Computed values

With DFT (r2SCAN), we obtain for Co3MnScZr(01-15) surface (space group R3m) a surface energy of 2.10 J/m2.
Calculations on the (10-11) surface of AlB2-type ZrB2 (space group P6/mmm) with DFT (LDA) yield a surface energy of 3.34 J/m2.
Calculations on the (100) surface of HfB12 (space group Fm-3m) with r²SCAN+rVV10 yield a surface energy of 2.85 J/m2.
With DFT (r2SCAN), we obtain for Ca3NSb(211) surface (space group Pm-3m) a surface energy of 1.07 J/m2.
With r²SCAN+rVV10, we obtain for beta-molybdenum diboride(10-17) surface a surface energy of 3.23 J/m2.
With r²SCAN+rVV10, we obtain for cubic scandium dodecaboride(100) surface a surface energy of 2.79 J/m2.
Calculations on BFe8Ga7O48Te8(10-11) surface (space group P3) with DFT (r2SCAN) (remark: may be polar) yield a surface energy of 0.98 J/m2.
With DFT (r2SCAN), we obtain for CaPdSb(100) surface (space group Pnma) a surface energy of 0.89 J/m2.
With r²SCAN+rVV10, we obtain for Eu4OSb2(001) surface (space group I4/mmm) a surface energy of 0.58 J/m2.
With DFT (r2SCAN), we obtain for BiSn(100) surface (space group Fm-3m) a surface energy of 0.29 J/m2.
Calculations on Fe5Ga3Ge2(011) surface (space group Cmcm) with DFT (r2SCAN) yield a surface energy of 1.48 J/m2.
With DFT (r2SCAN), we obtain for Ba5Pd3(010) surface (space group C2/m) a surface energy of 0.39 J/m2.
Calculations on CuInS4Sn thiospinel(011) surface (space group Imma) with DFT (r2SCAN) (remark: may be polar) yield a surface energy of 0.57 J/m2.
With DFT (r2SCAN), we obtain for AuSbTi6(111) surface (space group Pm-3) a surface energy of 1.92 J/m2.
Calculations on the (011) surface of Dy2Ta3Ge4 (space group Pnma) with DFT (r2SCAN) yield a surface energy of 1.87 J/m2.
Calculations on the (110) surface of Yb3PbO (space group Pm-3m) with DFT (r2SCAN) yield a surface energy of 1.15 J/m2.
Calculations on Fe3MnTi2(10-10) surface (space group P63/mmc) with DFT (r2SCAN) yield a surface energy of 2.52 J/m2.
Calculations on Cr5P3Zr(001) surface (space group P21/m) with DFT (r2SCAN) yield a surface energy of 1.68 J/m2.
With r²SCAN+rVV10, we obtain for BaBi2S4(11-20) surface (space group P-6) (remark: may be polar) a surface energy of 0.68 J/m2.
Calculations on the (10-1) surface of Ca16TiGe15O48 (space group P-1) with DFT (r2SCAN) yield a surface energy of 1.34 J/m2.
Calculations on the (310) surface of Cu8Mg4Ge4PTe15 (space group Cm) with DFT (r2SCAN) yield a surface energy of 0.41 J/m2.
Calculations on La16O16RuS8Se3(10-1) surface (space group Cm) with DFT (r2SCAN) (remark: may be polar) yield a surface energy of 0.69 J/m2.
With DFT (r2SCAN), we obtain for the (100) surface plane of thoreaulite (O6SnTa2) a surface energy of 0.47 J/m2.
With DFT-PBEsol, we obtain for HfNi6Si4(10-14) surface (space group R-3m) (ISPIN = 1) a surface energy of 2.18 J/m2.